crystal & case & theory & remark & E_ads before reaction (negative = bound) [eV] & E_rxn (separated products vs. separated reactants) [eV] & E(separated products, best site found) − E(separated reactants) [eV] & energy of the adsorbed products relative to the separated reactants, before desorption [eV] & desorption energy of the gas-phase product [eV] \\
\hline
SiO2(101) surface (α-cristobalite) bearing 4.9 OH/nm² as single silanols & reaction O-SiMe3* + Ta(NMe2)5 → O-Ta(NMe2)4* + SiMe3(NMe2) (inhibitor's displacement; following O-H* + SiMe3(NMe2) → O-SiMe3* + HNMe2; the grafted Si is bonded to one O of the surface), 1.63 nm² supercell & rev-vdW-DF2//r2SCAN+rVV10 & not checked against measurements & -0.88 & -0.28 & -0.37 & -0.63 & 0.35 \\